Q: What does DFT-LDA give for intermetallic Mg<sub>6</sub>CuGa<sub>2</sub> in P-62m, no. 189?
A: The density of states within about 0.4 eV of the Fermi level is 0.381 states/eV per atom.

Q: What does DFT (PBEsol) give for a neutral Sr vacancy in SrRuZnP (strontium ruthenium zinc phosphide) in P4/nmm, no. 129 (32-site supercell)?
A: The density of states within about 0.4 eV of the Fermi level is 0.479 states/eV per atom.

Q: What does DFT (PBEsol) give for intermetallic MoNi<sub>7</sub> in Amm2, no. 38?
A: The density of states within about 0.4 eV of the Fermi level is 1.446 states/eV per atom.

Task: estimate the r2SCAN meta-GGA result for CsCl-type TlLa.
Answer: density of states within about 0.4 eV of the Fermi level 0.792 states/eV per atom

Task: estimate the HISS result for an Y-for-Zr substitution in ZrInSb<sub>2</sub> (zirconium indium antimonide) in Amm2, no. 38 (substituted fraction x = 1/6).
Answer: density of states within about 0.4 eV of the Fermi level 0.278 states/eV per atom

Q: What does DFT (PBEsol) give for a Cu-for-Ru substitution (site 3 of 4) in intermetallic Ru<sub>4</sub>Co<sub>7</sub>Ni in P3m1, no. 156 (doped with 6.25% copper)?
A: The density of states within about 0.4 eV of the Fermi level is 1.172 states/eV per atom, the spin polarisation near the Fermi level is -17.14 %, the net spin moment of the cell is 38.41 μB and the largest spin moment on one atom is 1.724 μB.

Task: estimate the DFT (PBEsol) result for ordered ScSe<sub>0.8</sub>S<sub>0.2</sub> in Immm, no. 71.
Answer: density of states within about 0.4 eV of the Fermi level 0.596 states/eV per atom

Q: What does r2SCAN meta-GGA give for a Pt-for-Co substitution in Co<sub>2</sub>FeSi (cobalt iron silicide) in Fm-3m, no. 225 (substituted fraction x = 1/16) (remark: doubtful)?
A: The density of states within about 0.4 eV of the Fermi level is 0.497 states/eV per atom.

Q: What does optB86b-vdW give for an Au-for-Pd substitution in intermetallic MgHfPd<sub>2</sub> in P6<sub>3</sub>/mmc, no. 194 (substituted fraction x = 1/16)?
A: The density of states within about 0.4 eV of the Fermi level is 0.597 states/eV per atom.

Q: What does MS-B86bl give for a carbon substitutional on boron (C$_{B}$) in tetragonal CuRh$_{5}$Sc$_{2}$B$_{2}$ in P4/mbm, no. 127 (1 in 8)?
A: The density of states within about 0.4 eV of the Fermi level is 0.474 states/eV per atom.

Task: estimate the HSE06 hybrid DFT result for a neutral Ni vacancy in Pt2Ni2Cu2Al9 in P-3m1 (45-atom cell).
Answer: density of states within about 0.4 eV of the Fermi level 0.194 states/eV per atom

Q: What does r2SCAN-L give for Se substituting for S in Ag3SF2 in C2/m (1 in 5)?
A: The density of states within about 0.4 eV of the Fermi level is 0.257 states/eV per atom.

Q: What does HSE06 hybrid DFT give for a Sn-for-In substitution in In<sub>3</sub>AgPdIrY<sub>3</sub> in P3, no. 143 (substituted fraction x = 1/9)?
A: The density of states within about 0.4 eV of the Fermi level is 0.382 states/eV per atom.

Task: estimate the DFT (PBEsol) result for intermetallic Ti<sub>6</sub>Cu<sub>4</sub>In<sub>3</sub>Pb<sub>3</sub> in Amm2, no. 38.
Answer: density of states within about 0.4 eV of the Fermi level 0.746 states/eV per atom

Q: What does r2SCAN+SOC give for Co2Sn13 in P-1?
A: The density of states within about 0.4 eV of the Fermi level is 0.395 states/eV per atom.

Q: What does HSE06 hybrid DFT give for a C-for-N substitution (site 4 of 4) in Zr<sub>3</sub>Ti<sub>4</sub>N<sub>7</sub> (zirconium titanium nitride) in R-3m, no. 166 (doped with 14.3% carbon)?
A: The density of states within about 0.4 eV of the Fermi level is 0.288 states/eV per atom.

Q: What does HSE06 hybrid DFT give for a neutral vanadium vacancy in intermetallic V<sub>3</sub>Cr<sub>5</sub> in Im-3m, no. 229 (32-site supercell)?
A: The density of states within about 0.4 eV of the Fermi level is 0.577 states/eV per atom.

Task: estimate the HSE06 hybrid DFT result for a Bi-for-Mg substitution in güggenite (Cu<sub>2</sub>MgO<sub>3</sub>) (substituted fraction x = 1/8) (remark: doubtful: the cell isn't fully relaxed).
Answer: density of states within about 0.4 eV of the Fermi level 0.172 states/eV per atom

Task: estimate the mBEEF result for a Ti-for-Si substitution in ε-FeSi-type nickel monosilicide (substituted fraction x = 1/16).
Answer: density of states within about 0.4 eV of the Fermi level 0.402 states/eV per atom

Q: What does r2SCAN+SOC give for intermetallic Y<sub>6</sub>PdIn<sub>2</sub> in P-62m, no. 189?
A: The density of states within about 0.4 eV of the Fermi level is 1.287 states/eV per atom.

Q: What does DFT (PBEsol) give for a Pd-for-In substitution in B1 indium nitride (doped with 25% palladium)?
A: The density of states within about 0.4 eV of the Fermi level is 0.308 states/eV per atom.

Q: What does DFT (PBEsol) give for a Pt-for-Ru substitution in intermetallic TaRuRhNi in Pmmm, no. 47 (substituted fraction x = 1/8)?
A: The density of states within about 0.4 eV of the Fermi level is 0.793 states/eV per atom.

Task: estimate the r2SCAN+D3(BJ) result for HfZrTiTe4Se2 in Cm.
Answer: density of states within about 0.4 eV of the Fermi level 0.272 states/eV per atom and energy of mixing from HfZrTiTe6 and HfZrTiSe6 in the Cm structure -0.467 meV/atom

Task: estimate the DFT (PBEsol) result for an As-for-Sn substitution in intermetallic Y<sub>5</sub>Sn<sub>3</sub> in P6<sub>3</sub>/mcm, no. 193 (substituted fraction x = 1/12).
Answer: density of states within about 0.4 eV of the Fermi level 0.712 states/eV per atom

Task: estimate the HSE06 hybrid DFT result for neutral N at an interstitial site in ordered Ta<sub>0.5</sub>Nb<sub>0.5</sub>C in P-6m2, no. 187 (32-site supercell).
Answer: density of states within about 0.4 eV of the Fermi level 0.276 states/eV per atom

Task: estimate the HSE06 hybrid DFT result for N substituting for C in Ti4ZnGeC2 in P-6m2 (1 in 8).
Answer: density of states within about 0.4 eV of the Fermi level 0.318 states/eV per atom

Q: What does HSE06 hybrid DFT give for intermetallic Zr<sub>2</sub>Nb<sub>3</sub>Fe in R-3m, no. 166?
A: The density of states within about 0.4 eV of the Fermi level is 0.663 states/eV per atom.

Task: estimate the TASK result for a neutral Mg vacancy in intermetallic Ba<sub>2</sub>Mg<sub>3</sub>Ag in R-3m, no. 166 (24-site supercell).
Answer: density of states within about 0.4 eV of the Fermi level 0.722 states/eV per atom

Q: What does r2SCAN meta-GGA give for a neutral Al vacancy (5-fold site) in Ba<sub>2</sub>Au<sub>2</sub>Al<sub>6</sub>Si<sub>3</sub> (barium gold aluminum silicide) in I4mm, no. 107 (26-site supercell)?
A: The density of states within about 0.4 eV of the Fermi level is 0.311 states/eV per atom.

Q: What does rSCAN give for a Rh-for-Ti substitution (8-fold site) in intermetallic Ti<sub>5</sub>Sn<sub>3</sub> in P6<sub>3</sub>/mcm, no. 193 (substituted fraction x = 1/20)?
A: The density of states within about 0.4 eV of the Fermi level is 0.887 states/eV per atom.

Q: What does MGGAC give for a neutral Br vacancy (site 3 of 4) in TcBr<sub>3</sub> (technetium tribromide) in Pmmn, no. 59 (32-site supercell)?
A: The density of states within about 0.4 eV of the Fermi level is 0.839 states/eV per atom.

Q: What does DFT (PBEsol) give for AgCu<sub>2</sub>AsS<sub>4</sub> in C2, no. 5?
A: The density of states within about 0.4 eV of the Fermi level is 0.261 states/eV per atom and the energy of mixing from Cu3AsS4 and Ag3AsS4 in the I-42m structure is 18.67 meV/atom.